- ScAl3 in #139: r²SCAN dNN(Al–Al) 2.85 Å, first-neighbor distance r(Sc–Al) 2.85 Å
- Ca2SnGe2 in P4/mbm: r²SCAN dNN(Ge–Ge) 2.50 Å, first-neighbor distance r(Sn–Ge) 2.96 Å, first-neighbor distance r(Ca–Ge) 3.09 Å